Calculated properties

At the r2SCAN meta-GGA level, BaInAu2Zn in I-4m2 shows a calculated bandgap energy of 0.0 eV.
According to GGA-PBEsol, Sn5SSe3Te in R3m (uniaxially strained by +1.5% along [0001], zero transverse strain) has a calculated bandgap energy of 0.0 eV.
At the GGA-PBEsol level, CsRbSn2O3 in C2 (cell parameters taken from CsKSn2O3) shows a calculated bandgap energy of 1.2 eV.
According to r2SCAN+D3(BJ), Ba3Ca3Sr2Ta4O18 in P-6 has a calculated bandgap energy of 4.3 eV.
According to HISS, Rh3Pt in Cmmm has a calculated bandgap energy of 0.0 eV.
According to HSE06 hybrid DFT, Pb3ZnSe3Te in R3m has a calculated bandgap energy of 0.9 eV.
At the HSE06 hybrid DFT level, Mn2OSe in I-42d (remark: not the ground state) shows a calculated bandgap energy of 1.0 eV.
At the r2SCAN+SOC level, Cs2Pb2I4ClBr in Amm2 shows a calculated bandgap energy of 0.9 eV.